Calculated properties

Q: What does r2SCAN ΔSCF on r2SCAN+rVV10 geometries give for a Sn atom (in C3H10NOSn; bonded to O, C and N, and to 2 O of the surface) of the adsorbed product of the step O-SnMe(NMe2)2* + H2O → O-SnMe(NMe2)(OH)* + HNMe2 (earlier: SnMe(NMe2)3 binds at O-H and loses NMe2 as HNMe2) on (0001) face of wurtzite-structure ZnO after hydroxylation, carrying 5.6 OH bridges per nm² (coverage 0.92 × 10¹⁴ cm⁻²) (remark: its lab check passed, but had no case like this; the slab has an unscreened polarization field; the slab's own field lowers the top's lines by roughly 0.2 eV against the substrate's; its calibration, in a metal, may not carry over; the product may have lower forms)?
A: The BE(Sn 3d5/2) relative to E_vac of the surface prior to adsorption (single-line experimental calibration) is 489.47 eV.

Task: estimate the r2SCAN ΔSCF on r2SCAN+rVV10 geometries result for a Sn atom (in C8H25N4Sn; bonded to 4 N, and to 2 O of the surface) of reacted Sn(NMe2)4 (turned into C8H25N4Sn (with H from the slab, on Hf and O)) on hydroxylated monoclinic HfO₂(001) surface (7.6 bridging OH/nm²) (coverage 0.95 × 10¹⁴ cm⁻²) (remark: its lab check passed, but had no case like this; its calibration, in a metal, may not carry over; other products may be lower).
Answer: BE(Sn 3d5/2) relative to E_vac of the surface prior to adsorption (single-line experimental calibration) 491.63 eV

Task: estimate the HSE06 ΔSCF result for an added Sn atom (bonded to 3 O at 2.07 to 2.28 Å; 0.8 Å into the amorphous InGa3Zn2O8 from the interface) at Sn on Ga's site with added H (charge 0; 1.1 Å into the amorphous InGa3Zn2O8 from the interface) in a stack of amorphous InGa₃Zn₂O₈ capped with amorphous Al₂O₃ (remark: atoms' shifts narrowly missed their lab check; one small model of the interface).
Answer: XPS binding energy of Sn 3d5/2 from the valence-band edge of amorphous InGa₃Zn₂O₈, with single-line calibration to experiment 483.81 eV

Task: estimate the RPBE ΔSCF on r2SCAN+rVV10 geometries result for a Sn atom (bonded to 4 N, and to N of the surface) of intact adsorbed Sn(NMe2)4 on distorted cubic TaN(100) without adsorbates (coverage 0.65 × 10¹⁴ cm⁻²) (remark: its lab check passed, but had no case like this; the thin slab distorts; the surface is metastable, as it has a lower form; the slab is probably too thin, so it may be 0.4 eV off; its calibration, in a metal, may not carry over; at best metastable, as a reacted form is lower).
Answer: EB(Sn 3d5/2) (EF = 0, calibrated to one experimental line) 486.54 eV

Task: estimate the PBEsol ΔSCF on r2SCAN+rVV10 geometries result for a surface Sn atom (bonded to 5 O, and to S of the adsorbate; 1.9 Å below the adsorbate-free surface's top heavy atom) beside the adsorbed product of the step OH* + H2S → SH* + H2O on hydroxylated rutile SnO2(110), with 4.7 terminal OH and 4.7 bridging OH per nm² (coverage 0.78 per nm²) (remark: its lab check passed, but had no case like this; its calibration, in a metal, may not carry over; the product may have lower forms).
Answer: BE(Sn 3d5/2) relative to E_vac of the surface prior to adsorption (single-line experimental calibration) 491.86 eV